Computed values

Cu diffusion along the coincidence interface of Ru(0001) with Si-terminated 3C-SiC(111), 4:3 coincidence cell, rotation angle 30°, SiC strained by 1.4% and 1.4%
functional: r2SCAN
remark: this method missed its lab check; an idealized interface; metastable, as the host can rebuild around the defect
relative stability of the Cu interstitial/interstitialcy (energy above the lowest-energy Cu state there): 2.91 eV